First-principles data

Task: estimate the r2SCAN+rVV10 result for a free-standing (-111) film of 6 cation layers cut from monoclinic (P21/c) ZrO2 (with 2 H2O taken up on each face, doped with 2 Y for Zr and 1 O vacancy per 44 Å² cell, dopants in the outermost cation layer) (remark: not checked against measurements).
Answer: ΔE_sol (host + bixbyite Y₂O₃ → doped host + monoclinic ZrO₂) -0.191 eV per Y

Task: estimate the PBEsol on r2SCAN+rVV10 geometries result for a freestanding (0001)-oriented film of wurtzite GaN (P63mc, 7 cation layers thick) (2×2 cell, with 3 × (OH⁻ added on the positive face and H⁺ added on the negative face), doped with 1 Y for Ga per 35 Å² cell, dopants in the outermost cation layer at the polarization's positive face) (remark: not checked against measurements).
Answer: solution energy (taking up rock-salt YN and giving off wurtzite GaN) -1.414 eV per Y

Task: estimate the LDA on r2SCAN+rVV10 geometries result for a free-standing (001) film of 6 cation layers cut from antipolar orthorhombic (Pbca) Hf0.5Zr0.5O2 (indexed on a 10.0 × 5.2 × 5.1 Å cell, Hf and Zr in alternate planes, bare, doped with 2 Y for Hf and 1 O vacancy per 53 Å² cell, dopants in the middle layers) (remark: not checked against measurements; includes a rearrangement of a face).
Answer: ΔE_sol (host + bixbyite Y₂O₃ → doped host + monoclinic HfO₂) 0.313 eV per Y and magnitude of the dopant-induced change in the vacuum potential step across the slab 0.46 eV